crystal  system  theory  remark  result
bare Ru(0001)  reaction [C4H9Si]H* + Hf(NMe2)4 → [C4H9Si]Hf(NMe2)3* + HNMe2 (Hf(NMe2)4 = tetrakis(dimethylamido)hafnium) at a full inhibitor layer of butylsilane (bound by SiH3(nBu) → SiC4H10* + H2; 6.3 per nm²), less one molecule per cell,, 1.57 nm² cell, gas at 10 Pa  transition-state theory on optB88-vdW//r2SCAN+rVV10  not checked against measurements; from a constrained structure, not a true saddle; the final products' energy is unknown; the reference layer relaxed to a lower form; with estimated vibrations  log10 of the net rate per site in s⁻¹, ignoring competing reactions (150 °C) -94.1; log10 of the net rate per site in s⁻¹, ignoring competing reactions (250 °C) -77.4; log10 of the net rate per site in s⁻¹, ignoring competing reactions (350 °C) -66.0
bare Cu(100)  tricarbonyl(trimethylenemethane)ruthenium adsorbed, 1.01 nm² cell  rev-vdW-DF2//r2SCAN+rVV10  this method missed its lab check on desorption; the adsorbed molecule has a nearly broken bond  molecular adsorption energy (negative if bound) -1.32 eV
amorphous Ta2O5 with 4.7 OH per nm², carrying the product of O-H* + MoO2Br2 → O-MoO2Br* + HBr  H2 adsorbed, 1.27 nm² cell  r2SCAN+rVV10  not checked against measurements; one patch of a glass that a learned potential made; the precursor's own reaction is doubtful; the reference surface relaxed to a lower form; the slab has a lower form  molecular adsorption energy (negative if bound) -0.10 eV
clean W(110)  reaction HfCp(NMe2)3 → C11H22HfN3* + H* (by C-H scission; HfCp(NMe2)3 = (cyclopentadienyl)tris(dimethylamido)hafnium) at a full inhibitor layer of (dimethylamino)dimethyl(octyl)silane (bound by SiMe2(nOct)(NMe2) → SiC11H26N* + CH3*; 1.3 per nm²), less one molecule per cell,, 1.48 nm² cell  rev-vdW-DF2//r2SCAN+rVV10  not checked against measurements; the inhibitors move aside, over an unknown barrier  transition-state energy (relative to the separated reactants) -1.05 eV; activation barrier (from the adsorbed state) 0.75 eV; shift of the transition-state energy by the inhibitor (inhibited less uninhibited surface, each at its best site) 1.62 eV; reaction energy (from the separated reactants to the adsorbed products) -2.17 eV
amorphous Si3N4 with 4.3 F and 4.3 NH per nm²  (1-ethyl-1,4-cyclohexadiene)(ethylbenzene)ruthenium adsorbed, 1.16 nm² cell, gas at 10 Pa  transition-state theory on HSE06-D3(BJ)//r2SCAN+rVV10  not checked against measurements; crowded by its periodic images; one patch of a glass that a learned potential made; the slab has a lower form  log10 of the equilibrium fractional coverage by the intact molecule, ignoring reactions (250 °C) -4.6
bare cubic TaN(100), distorted  HfCl4 adsorbed on a full inhibitor layer of aniline (bound by aniline → C6H6N* + ½ H2; 3.9 per nm²), less one molecule per cell,, 1.54 nm² cell, gas at 10 Pa  transition-state theory on rev-vdW-DF2//r2SCAN+rVV10  not checked against measurements; its electronic state is in doubt; the ideal slab's distortion is peculiar to this cell; with estimated vibrations  log10 of the equilibrium fractional coverage by the intact molecule, ignoring reactions (250 °C) 0.0
a-TiO2 with 4.1 OH nm⁻², bearing O-Ru(C5H5)* from O-H* + RuCp2 → O-Ru(C5H5)* + CpH  reaction Ru(C5H5)* + H2 → RuH* + CpH, 1.46 nm² cell, gas at 10 Pa  transition-state theory on rev-vdW-DF2//r2SCAN+rVV10  not checked against measurements; a higher saddle may lie on the way; includes a rearrangement of the surface; one patch of a glass that a learned potential made; the adsorbed and transition states count from slightly different forms of the surface; the reference surface relaxed to a lower form; with estimated vibrations  log10 of the rate constant of the reaction from the adsorbed state in s⁻¹ (250 °C) 0.5
clean Mo(110)  reaction MoCl5 → MoCl4* + Cl* at a full inhibitor layer of pinacolborane (bound by HBpin → BC6H12O2* + ½ H2; 2.6 per nm²), 1.54 nm² cell, gas at 10 Pa  transition-state theory on r2SCAN+rVV10  not checked against measurements; each molecule is taken to wait as the bound ion; from a constrained structure, not a true saddle; other bonds change too; the adsorbed precursor is ionized, so this holds only at about one per cell; the top may be a constrained point on the way into the layer; with estimated vibrations  log10 of the net rate per site in s⁻¹, ignoring competing reactions (250 °C) -0.7; log10 of the net rate per site in s⁻¹, ignoring competing reactions (400 °C) 2.2; log10 of the net rate per site in s⁻¹, ignoring competing reactions (550 °C) 3.7
Si0.5Ge0.5(100) with OH on each dimer's Si and H on its Ge, on alternate sides of the row  reaction O-H* + HfCl4 → O-HfCl3* + HCl, 1.22 nm² cell  ωB97M-V//r2SCAN+rVV10  r2SCAN+rVV10 missed its lab check on barriers; one random arrangement of the alloy  activation barrier (from the adsorbed state) 0.92 eV; transition-state energy (relative to the separated reactants) -0.44 eV
hydroxylated rutile SnO2(110), with 4.7 terminal OH and 4.7 bridging OH per nm²  reaction O-H* + HfCl4 → O-HfCl3* + HCl, 1.29 nm² cell, gas at 10 Pa  transition-state theory on rev-vdW-DF2//r2SCAN+rVV10  this method missed its lab check on sticking probabilities; sensitive to the slab's thickness  Arrhenius activation energy of the reaction from the adsorbed state (250 °C) 0.67 eV; log10 of the rate constant of the reaction from the adsorbed state in s⁻¹ (250 °C) 5.5; log10 of the reverse rate constant in s⁻¹ (250 °C) 10.0; log10 of the reaction probability per collision (250 °C) 0.0
clean C54-TiSi2(001)  reaction C4H10O3P* + H2 → BuPO3H2 + H* at a full inhibitor layer of butylphosphonic acid (bound by BuPO3H2 → PC4H10O3* + H*; 3.8 per nm²), 1.57 nm² cell, gas at 10 Pa  transition-state theory on rev-vdW-DF2//r2SCAN+rVV10  r2SCAN+rVV10 missed its lab check on layers' densities and losses; may be too slow, as its settled product isn't used; the slab has a lower form  Arrhenius activation energy of desorption of the gaseous product (250 °C) 2.86 eV; log10 of the rate constant of desorption of the gaseous product in s⁻¹ (250 °C) -7.1
clean Ir(111)  reaction Ru(EtCp)2 → Ru(EtCp)* + EtCp* (Ru(EtCp)2 = bis(ethylcyclopentadienyl)ruthenium) at a full inhibitor layer of (dimethylamino)trimethylsilane (bound by SiMe3(NMe2) → SiC5H14N* + ½ H2; 1.9 per nm²), 1.59 nm² cell, gas at 10 Pa  transition-state theory on r2SCAN+rVV10  not checked against measurements; a higher saddle may lie on the way; from a constrained structure, not a true saddle; the inhibitors move aside, over an unknown barrier; the top may be a constrained point on the way into the layer; with estimated vibrations  log10 of the prefactor of the reaction from the adsorbed state in s⁻¹ (250 °C) 12.7; log10 of the rate constant of the reaction from the adsorbed state in s⁻¹ (250 °C) -11.0
TiN(100) (clean surface)  reaction RuCpEt(CO)2 → Ru(C5H5)Et(CO)* + CO* (RuCpEt(CO)2 = dicarbonyl(cyclopentadienyl)(ethyl)ruthenium), 1.16 nm² cell, gas at 10 Pa  transition-state theory on r2SCAN+rVV10  this method missed its lab check on sticking probabilities; the product can fall back, so it assumes a further step that takes 1 s; with estimated vibrations  log10 of the net rate per site in s⁻¹, ignoring competing reactions (150 °C) -7.0; log10 of the net rate per site in s⁻¹, ignoring competing reactions (250 °C) -5.8; log10 of the net rate per site in s⁻¹, ignoring competing reactions (350 °C) -6.4; log10 of the net rate per site in s⁻¹, ignoring competing reactions (450 °C) -7.7
amorphous SiO2 surface with an OH density of 4.1 nm⁻² and chemisorbed O-Co(CO)2* formed when CoCp(CO)2 reacts at O-H* and releases CpH  H2 adsorbed, 1.45 nm² cell  transition-state theory on optB88-vdW//r2SCAN+rVV10  not checked against measurements; one patch of a glass that a learned potential made; the precursor's own reaction is doubtful; the slab has a lower form  log10 of the rate constant of molecular desorption in s⁻¹ (150 °C) 12.3; log10 of the rate constant of molecular desorption in s⁻¹ (250 °C) 12.2; log10 of the rate constant of molecular desorption in s⁻¹ (350 °C) 12.1; log10 of the rate constant of molecular desorption in s⁻¹ (450 °C) 12.0
non-crystalline HfO2 with 6.7 surface OH groups per square nanometer  reaction O-[C3H9Si]* + HfI4 → O-HfI3* + [C3H9Si]I at a full inhibitor layer of (dimethylamino)trimethylsilane (bound by SiMe3(NMe2) + H* → SiC3H9* + C2H7N; 2.5 per nm²), less one molecule per cell,, 1.19 nm² cell, gas at 10 Pa  transition-state theory on r2SCAN+rVV10  not checked against measurements; one patch of a glass that a learned potential made; with estimated vibrations  log10 of the net rate per site in s⁻¹, ignoring competing reactions (250 °C) -2.2; log10 of the net rate per site in s⁻¹, ignoring competing reactions (350 °C) -2.1
wurtzite-structure (B4) CoO(0001) with 5.7 bridging OH per nm², standing in for the native oxide of cobalt  reaction O-H* + Hf(NMe2)4 → O-Hf(NMe2)3* + HNMe2 (Hf(NMe2)4 = tetrakis(dimethylamido)hafnium) at a full inhibitor layer of butylphosphonic acid (bound by BuPO3H2 → PC4H10O3* + H*; 2.8 per nm²), 1.40 nm² cell  HSE06-D3(BJ)//r2SCAN+rVV10  not checked against measurements; a surface atom is drawn up, over an unknown barrier; an unconfirmed saddle; other bonds change too; the true top may be higher  transition-state energy (relative to the separated reactants) -0.85 eV; activation barrier (from the adsorbed state) 0.16 eV
bare Ta(110) vs. methylated amorphous SiO2 standing in for SiOCH, σ(Si-CH3) = 2.8 nm⁻², σ(OH) = 1.4 nm⁻²  initial uptake of bis(ethylcyclopentadienyl)ruthenium with no inhibitor, precursor at 10 Pa  transition-state theory on rev-vdW-DF2//r2SCAN+rVV10 (no better than guessing on published processes)  this method missed its lab check on sticking probabilities; first steps on ideal surfaces, not a film's selectivity; one patch of a glass that a learned potential made; the limits are for a further step that takes 1 s or no time; the slab may have a lower form; this approach missed its lab check on selectivity; uptake on SiOCH may be too high; uptake on Ta(110) may be too high  lower limit of log10 of the uptake rate on Ta(110) over that on SiOCH (150 °C) 19.1; upper limit of log10 of the uptake rate on Ta(110) over that on SiOCH (150 °C) 22.0
hydroxylated wurtzite ZnO(0001), with 5.6 bridging OH per nm²  reaction MoCl5 → MoCl4* + Cl* at a full inhibitor layer of aniline (bound by aniline + OH* → C6H6N* + H2O; 4.9 per nm²), 1.44 nm² cell, gas at 10 Pa  transition-state theory on r2SCAN+rVV10  not checked against measurements; a structure isn't fully relaxed; from a constrained structure, not a true saddle; the adsorbed precursor is ionized, so this holds only at about one per cell; the polar slab has an unscreened field; with estimated vibrations  log10 of the prefactor of the reaction from the adsorbed state in s⁻¹ (400 °C) 12.0; log10 of the rate constant of the reaction from the adsorbed state in s⁻¹ (400 °C) -41.8
non-crystalline Al2O3 with 7.2 surface OH groups per square nanometer  reaction O-[C4H11Si]* + MoO2Cl2 → O-MoOCl2(O[C4H11Si])* at a full inhibitor layer of butylsilane (bound by SiH3(nBu) + H* → SiC4H11* + H2; 2.7 per nm²), less one molecule per cell,, 1.11 nm² cell  ωB97M-V//r2SCAN+rVV10  not checked against measurements; an unconfirmed saddle; one patch of a glass that a learned potential made; the slab has a lower form; the top may be a constrained point on the way into the layer  transition-state energy (relative to the separated reactants) -0.11 eV; activation barrier (from the adsorbed state) 0.62 eV
hydroxylated monoclinic ZrO2(-111), with 4.5 bridging OH per nm²  tetrakis(dimethylamido)zirconium adsorbed on a full inhibitor layer of acetic acid (bound by AcOH + OH* → C2H3O2* + H2O; 4.5 per nm²), 1.33 nm² cell  ωB97M-V//r2SCAN+rVV10  not checked against measurements  molecular adsorption energy (negative if bound) -1.14 eV
bare CoSi2(111), ending in a Si-Co-Si trilayer  reaction [C4H9S]* + MoCl5 → Cl* + [C4H9S]MoCl4 at a full inhibitor layer of butanethiol (bound by BuSH → C4H9S* + H*; 3.6 per nm²), 1.10 nm² cell  r2SCAN+rVV10  not checked against measurements  transition-state energy (relative to the separated reactants) -0.04 eV
clean Rh(111)  reaction Ru(tmm)(CO)3 → C7H5O3Ru* + H* (by C-H scission; Ru(tmm)(CO)3 = tricarbonyl(trimethylenemethane)ruthenium) at a full inhibitor layer of (dimethylamino)trimethylsilane (bound by SiMe3(NMe2) → SiC5H14N* + ½ H2; 2.0 per nm²), less one molecule per cell,, 0.99 nm² cell  rev-vdW-DF2//r2SCAN+rVV10  not checked against measurements; its electronic state is in doubt; r2SCAN+rVV10's magnetism here may be an artefact  transition-state energy (relative to the separated reactants) -2.38 eV; shift of the transition-state energy by the inhibitor (inhibited less uninhibited surface, each at its best site) 0.49 eV; reaction energy (from the separated reactants to the adsorbed products) -2.97 eV
native oxide of molybdenum, modeled as amorphous MoO3 with 4.1 OH per nm²  reaction C4H10O3P* + H2O → BuPO3H2 + OH* at a full inhibitor layer of butylphosphonic acid (bound by BuPO3H2 + OH* → PC4H10O3* + H2O; 3.4 per nm²), 1.46 nm² cell  rev-vdW-DF2//r2SCAN+rVV10  r2SCAN+rVV10 missed its lab check on layers' densities and losses; one patch of a glass that a learned potential made  reaction energy (from the separated reactants to the separated products) 0.98 eV
Cu2O(100) terminated by 5.6 bridging OH per nm² (native Cu oxide model) with the chemisorbed product of MoF6 at O-H*, namely O-MoF5*, after HF is eliminated  reaction MoF5* + H2 → MoHF4* + HF, 1.43 nm² cell, gas at 10 Pa  transition-state theory on rev-vdW-DF2//r2SCAN+rVV10  not checked against measurements; a lower path may exist; a spin crossing wasn't calculated; the precursor's own reaction is doubtful; the saddle covers only part of the step  Arrhenius activation energy of the reaction from the adsorbed state (250 °C) 1.28 eV; log10 of the rate constant of the reaction from the adsorbed state in s⁻¹ (250 °C) -1.5; log10 of the reverse rate constant in s⁻¹ (250 °C) 11.2; log10 of the reaction probability per collision (250 °C) -16.9